Computed values

The Te_Bi defect (site 1 of 2) in LiIrBi2O6 [No. 146] (1 of 8 replaced) was studied in r2SCAN meta-GGA, where its lattice constant a equals 5.599 Å, its lattice constant c equals 14.00 Å, its mean distance from the doped site to its 6 nearest neighbours equals 2.212 Å and its change in volume per atom equals 0.325 %.

Within DFT-LDA, a (11-20)-oriented NaGeP surface [No. 186] (9.0 Å thin film) is found to have a computed smallest direct gap of 0.261 eV.

The (110) surface of Mg5Hf3 [P4/mmm] (11.0 Å film) was studied in DFT (PBEsol), where its density of states within about 0.2 eV of the Fermi level equals 0.766 states/eV per atom.

Within DFT (PBEsol), Cu2HgGeS3Se [No. 8] is found to have a volume of 20.3 Å³/atom.